Simulation summary

We ran r²SCAN on CePd3In2 (Pnma) and found that its largest magnetic moment from the spin density integrated over an atomic sphere is 0.93 μB and its energy change from the most favourable altermagnetic order to the most favourable competing order is -0.3 meV per magnetic atom. When ScAg2Zn6 (Immm, No. 71) is calculated with r²SCAN, the imaginary part of the interband dielectric function at 0.5 eV is 120, the imaginary part of the interband dielectric function at 0.75 eV is 57, the imaginary part of the interband dielectric function at 1 eV is 47, the imaginary part of the interband dielectric function at 1.25 eV is 37, the imaginary part of the interband dielectric function at 1.5 eV is 28 and the imaginary part of the interband dielectric function at 2 eV is 21. When Sr2PdGe2 (C2/m, No. 12) is calculated with r²SCAN, the ΔE_f is -0.73 eV atom⁻¹. We ran r²SCAN on HfZrPd2Au2In2 (P-4m2, No. 115) and found that its plasma frequency ω_p is 4.97 eV, its rms Fermi velocity ⟨v_F²⟩^(1/2) is 6.68 ×10⁵ m/s, its ρ_0λ product is 13.8 ×10⁻¹⁶ Ω m², its lowest plasma frequency ω_p is 4.96 eV, its largest intraband plasma frequency is 4.99 eV and its ρ_0λ along the best axis is 13.8 ×10⁻¹⁶ Ω m². We ran r2SCAN+rVV10 on Rb2N2Te (C2/c, No. 15) and found that its closest N–N contact distance is 1.10 Å, its nearest-neighbour Rb–N distance is 3.13 Å and its nearest-neighbour Rb–Te distance is 3.68 Å. We ran r2SCAN shifted to the HSE06 gap on SmO(OH) (P2_1/m, No. 11) and found that its n_∞ is 1.85, its electronic dielectric constant is 3.44, its refractive index at a wavelength of 589 nm is 1.88, its birefringence Δn at long wavelengths is 0.054, its Δn(589 nm) is 0.056 and its constringence is 47. When HfZr5Ti2 (Immm, No. 71) is calculated with r²SCAN, the worst-axis resistivity scaling figure of merit ρ_0 × λ is 20.6 ×10⁻¹⁶ Ω m². When LaSc2Se4 (Cmcm) is calculated with r²SCAN, the Sc NQCC (absolute value) is 3.76 MHz and the highest nuclear quadrupole resonance frequency of scandium is 0.804 MHz. When HfSbS (C2/m, No. 12) is calculated with r²SCAN, the imaginary part of the interband dielectric function at 0.5 eV is 24, the imaginary part of the interband dielectric function at 0.75 eV is 12, the imaginary part of the interband dielectric function at 1 eV is 13, the imaginary part of the interband dielectric function at 1.25 eV is 12, the imaginary part of the interband dielectric function at 1.5 eV is 11 and the imaginary part of the interband dielectric function at 2 eV is 16. We ran r2SCAN+U+rVV10 on TlMoCl6 (R-3m, No. 166) and found that its effective density of states in the valence band at 300 K is 4.2e+19 cm^-3, its energy offset ΔE to the next same-spin valence band is 0.51 eV and its energy distance to the opposite-spin VBM is 0.44 eV. We ran r2SCAN+U+rVV10 on LiTlMnI4 (I-4, No. 82) and found that its ΔE_f is -0.90 eV atom⁻¹. We ran r²SCAN on SrY5 (Amm2) and found that its bulk modulus B is 34 GPa. When Zr2Ti3Ru (R-3m) is calculated with r²SCAN, the bulk modulus B is 134 GPa. When LaTeCl (Pnma) is calculated with r2SCAN+rVV10, the Cl-site V_zz is 3.30 ×10²¹ V/m², the (V_xx − V_yy)/V_zz at the Cl site is 0.24, the Cl NQCC (absolute value) is 6.51 MHz and the highest nuclear quadrupole resonance frequency of chlorine is 3.29 MHz. We ran r²SCAN on Y3Ru2Ag (P4/mmm, No. 123) and found that its L* value is 75, its colour parameter a* is -1, its CIELAB b* is 5 and its C*_ab is 5. We ran r2SCAN+U on O'3-sodium nickel oxide and found that its electron density-of-states effective mass is 4.0 m_e, its electron effective density of states (Nc) at 300 K is 2e+20 cm^-3, its energy offset of the next same-spin conduction band is 1.53 eV, its hole effective mass is 2.3 m_e, its effective hole mass for density of states calculations is 4.1 m_e and its effective density of states in the valence band at 300 K is 2.1e+20 cm^-3. When C6H4Br2 (P2_1/c, No. 14) is calculated with r2SCAN+rVV10, the hole eff. mass (25° from [101]) is 1.7 m_e, the hole effective mass along the b axis is 9.6 m_e and the hole effective mass at 32 degrees from the crystallographic a direction is 14 m_e. When CaCuZn (C2/m, No. 12) is calculated with r²SCAN, the width of the hyperbolic region is 0.00 eV and the mean imaginary dielectric constant ε₂ due to interband transitions at wavelengths of 800 to 2500 nm is 36. When AcRe2O8Br (C2/m, No. 12) is calculated with r²SCAN, the atomic volume is 22.4 Å³ per atom. We ran r²SCAN on KRuIO6 (P312) and found that its ΔE_f is -0.93 eV atom⁻¹. We ran r2SCAN+rVV10 on LiCaBiCl6 (P-31c, No. 163) and found that its ⟨V_Bader⟩(Li) is 4.0 Å3, its ⟨V_Bader⟩(Ca) is 12.9 Å3, its ⟨V_Bader⟩(Bi) is 20.2 Å3 and its ⟨V_Bader⟩(Cl) is 32.3 Å3. We ran r²SCAN on Sr3Pd3Sb (Cmcm) and found that its plasma frequency ω_p is 2.45 eV, its rms Fermi velocity ⟨v_F²⟩^(1/2) is 3.11 ×10⁵ m/s, its ρ_0λ product is 28.3 ×10⁻¹⁶ Ω m², its lowest plasma frequency ω_p is 1.73 eV, its largest intraband plasma frequency is 2.96 eV and its ρ_0λ along the best axis is 20.8 ×10⁻¹⁶ Ω m². When PH4At (P4/nmm, No. 129) is calculated with r2SCAN+rVV10, the electron density-of-states effective mass is 1.0 m_e, the electron effective density of states (Nc) at 300 K is 2.5e+19 cm^-3, the gap to the next-higher conduction band is 0.00 eV, the hole effective mass is 1.5 m_e, the effective hole mass for density of states calculations is 2.7 m_e and the effective density of states in the valence band at 300 K is 1.1e+20 cm^-3. We ran r²SCAN on Zr4C2SbSe (P-6m2, No. 187) and found that its bare conduction-electron plasma energy E_p is 3.82 eV, its minimum Drude plasma frequency over polarization directions is 2.29 eV, its ħω of the lowest plasmon is 18.98 eV, its quasi-static Q_LSPR (−ε_1/ε_2) at 633 nm is 0.04, its solar absorptance of an opaque sample is 46 % and its fraction of daylight transmitted by a 10-nm-thick film is 33 %. We ran r2SCAN+rVV10 on Ta3SeI7 (P63mc) and found that its Ta-site V_zz is -19.6 ×10²¹ V/m², its (V_xx − V_yy)/V_zz at the Ta site is 0.05, its Ta NQCC (absolute value) is 1503 MHz, its highest nuclear quadrupole resonance frequency of tantalum is 322 MHz, its Se-site V_zz is -0.99 ×10²¹ V/m² and its (V_xx − V_yy)/V_zz at the Se site is 0.00. We ran r²SCAN on HfNb2Si (Cmcm) and found that its bare conduction-electron plasma energy E_p is 3.14 eV, its minimum Drude plasma frequency over polarization directions is 2.69 eV, its ħω of the lowest plasmon is 18.90 eV, its solar absorptance of an opaque sample is 44 %, its fraction of daylight transmitted by a 10-nm-thick film is 21 % and its width of the hyperbolic region is 0.00 eV. When CaCuF4 (I4/mcm) is calculated with r²SCAN, the bulk modulus B is 88 GPa. We ran r²SCAN on AgIr(SO4)2 (C2/m, No. 12) and found that its hydrostatic pressure coefficient of the energy gap is 22.6 meV/GPa, its theoretical bandgap volume deformation potential α_V is -1.02 eV, its theoretical hydrostatic deformation potential of the lowest direct gap (dE/d ln V) is -1.14 eV and its inverse volume compressibility is 45.2 GPa. We ran r²SCAN on SrGa2Sn4 (Cmmm, No. 65) and found that its Fermi-level DOS projected onto Sr 4d orbitals (per eV per Sr atom) is 0.36, its Fermi-level DOS projected onto Ga 4s orbitals (per eV per Ga atom) is 0.044, its Fermi-level DOS projected onto Ga 4p orbitals (per eV per Ga atom) is 0.25, its Fermi-level DOS projected onto Sn 5s orbitals (per eV per Sn atom) is 0.093 and its Fermi-level DOS projected onto Sn 5p orbitals (per eV per Sn atom) is 0.33. We ran r2SCAN+rVV10 on Cs2NaScSb2 (Ibam, No. 72) and found that its atomic volume is 38.7 Å³ per atom. When Y4Ga2O (P2_1/m, No. 11) is calculated with r²SCAN, the relative change in magnetic moment per unit volumetric strain, (dM/M)/(dV/V) is 0.26 and the inverse volume compressibility is 61.5 GPa. When Nb2Fe3Rh (P63/mmc) is calculated with r²SCAN, the bare conduction-electron plasma energy E_p is 2.33 eV, the minimum Drude plasma frequency over polarization directions is 1.87 eV, the ħω of the lowest plasmon is 9.68 eV, the quasi-static Q_LSPR (−ε_1/ε_2) at 633 nm is 0.11, the solar absorptance of an opaque sample is 35 % and the fraction of daylight transmitted by a 10-nm-thick film is 16 %.